| Formula | Symmetry | Method | Result |
|---|---|---|---|
| CeK3Cl6 | R-3 | r2SCAN+U | calculated E_g (direct) 2.16 eV |
| Ru2NbTi | P4/mmm | r2SCAN | ⟨q_Bader⟩(Ti) 1.45 e; ⟨q_Bader⟩(Nb) 1.09 e; ⟨q_Bader⟩(Ru) -1.27 e |
| NpLiRbTe3 | Cmcm | r2SCAN+rVV10 | electron effective mass m* 5.10 mₑ |
| PtCsO3 | P6_3/mmc | r2SCAN | average volume per atom 18.9 Å³ per atom |